Simulation summary

- rhombohedral NaScCu2Cl6 (sodium scandium copper chloride) [R-3]: PBEsol (remark: doubtful) electron effective mass m* 2.78 m₀